DFT results

Task: estimate the HSEsol+SOC result for Tl3ClBr2 in P-3m1 (remark: doubtful).
Answer: harmonic average of the effective mass of holes over crystal directions 0.350 m0